Calculated properties

In the lab, GdIr2 (Fd-3m) shows a saturation moment per atom of 2.28 μB (cubic Laves). revPBE gives C15 GdIr2 a net magnetic moment μ of 2.34 μB/atom.
SCAN predicts that CuSO4 (space group Pnma) (remark: in its own antiferromagnetic order) has a net magnetic moment μ of 0.00 μB/atom.
DFT (PBE) gives molybdenum(V) fluoride (space group C2/m) (remark: it relaxed far from the starting structure) a net magnetic moment μ of 0.00 μB/atom.
DFT-LDA predicts that LaVI5O16 (space group P21/c) has a net magnetic moment μ of 0.04 μB/atom.